DFT results

At the r2SCAN level, Y2ZrO5 [C2/c] shows a high-frequency dielectric constant of 4.17, a lowest Γ-point optical vibrational wavenumber of 54 cm⁻¹ and a highest Γ-point phonon frequency including LO–TO splitting of 736 cm⁻¹. According to r2SCAN, La2W2O9 [P21/c, No. 14] has a high-frequency dielectric constant of 4.70, a lowest Γ-point optical vibrational wavenumber of 53 cm⁻¹, a highest Γ-point phonon frequency including LO–TO splitting of 889 cm⁻¹, a static birefringence of 2.34 and a lowest IR-active phonon frequency of 70 cm⁻¹. At the HSE06, on the structure from r2SCAN level, MnInAlS4 [I-4] shows a high-frequency dielectric constant of 4.88. According to HSE06, tetragonal zircon bismuth vanadium tetraoxide [I41/amd, No. 141] has a high-frequency dielectric constant of 4.95, a lowest Γ-point optical vibrational wavenumber of 56 cm⁻¹ and a highest Γ-point phonon frequency including LO–TO splitting of 952 cm⁻¹. According to HSE06, Zr3SiO8 [I-42m, No. 121] has a high-frequency dielectric constant of 4.35, a lowest Γ-point optical vibrational wavenumber of 128 cm⁻¹ and a highest Γ-point phonon frequency including LO–TO splitting of 938 cm⁻¹. According to r2SCAN, wurtz-stannite Li2CdGeO4 has a high-frequency dielectric constant of 3.29, a lowest Γ-point optical vibrational wavenumber of 72 cm⁻¹, a highest Γ-point phonon frequency including LO–TO splitting of 802 cm⁻¹ and an average polar-mode frequency ⟨ω⟩ of 256 cm⁻¹. According to HSE06, on the structure from r2SCAN+U, CaLaCrVO6 [Pc, No. 7] has a high-frequency dielectric constant of 5.25. At the r2SCAN level, Sr5Cr2N7 [P-1, No. 2] shows a high-frequency dielectric constant of 5.70, a lowest Γ-point optical vibrational wavenumber of 86 cm⁻¹, a highest Γ-point phonon frequency including LO–TO splitting of 877 cm⁻¹, a lowest IR-active phonon frequency of 89 cm⁻¹ and a static birefringence of 0.542. At the PBEsol+U, on the structure from r2SCAN+rVV10 level, Cd2MnTe3 [P3m1, No. 156] shows a high-frequency dielectric constant of 8.06. At the r2SCAN level, SrZnB2O5 [C2, No. 5] shows a high-frequency dielectric constant of 2.88, a lowest Γ-point optical vibrational wavenumber of 105 cm⁻¹ and a highest Γ-point phonon frequency including LO–TO splitting of 1500 cm⁻¹. At the HSE06 level, monoclinic perovskite bismuth scandium oxide shows a high-frequency dielectric constant of 4.82, a lowest Γ-point optical vibrational wavenumber of 52 cm⁻¹ and a highest Γ-point phonon frequency including LO–TO splitting of 667 cm⁻¹. According to r2SCANh, LiPbP3O9 [P-1, No. 2] has a high-frequency dielectric constant of 2.82, a lowest Γ-point optical vibrational wavenumber of 49 cm⁻¹ and a highest Γ-point phonon frequency including LO–TO splitting of 1349 cm⁻¹.